We ran r²SCAN on tetragonal NdMnSbO (space group P4/nmm) (for T = 600 K) and found that its lattice thermal conductivity κL is 2.9 W/mK, its lattice thermal conductivity κ_pure of isotopically pure material is 3.0 W/mK, its polycrystalline lattice thermal conductivity (100 nm grain size) is 2.3 W/mK, its lattice thermal diffusivity is 1.5 mm²/s, its constant-volume heat capacity is 1.93 MJ/(m³ K) and its Cv-weighted anharmonic phonon linewidth as % of frequency is 2.7.
We ran r²SCAN on rhombohedral Zn3BeS4 (space group R3m) and found that its 298 K rms displacement ⟨u_c²⟩^(1/2) of zinc atoms is 0.098 Å, its root-mean-square displacement of zinc perpendicular to the c axis at 298 K is 0.100 Å, its 298 K rms displacement ⟨u_c²⟩^(1/2) of beryllium atoms is 0.093 Å, its root-mean-square displacement of beryllium perpendicular to the c axis at 298 K is 0.104 Å, its 298 K rms displacement ⟨u_c²⟩^(1/2) of sulfur atoms is 0.084 Å and its root-mean-square displacement of sulfur perpendicular to the c axis at 298 K is 0.087 Å.